Calculations on complex of one oxygen vacancy and 2 fluorine atoms near the a-HfO<sub>2</sub>/a-SiO<sub>2</sub> interface (distance from interface 1 into the amorphous HfO<sub>2</sub>: 1.2 Å) with HSE06 hybrid DFT (remark: one site in one model; includes a wider rearrangement of the stack; not checked against measurements) yield a binding energy (positive if bound) relative to 2 separate atoms of interstitial F 4.7 Å into the amorphous HfO2 (Fermi level at the CBM of amorphous HfO2) of -0.94 eV.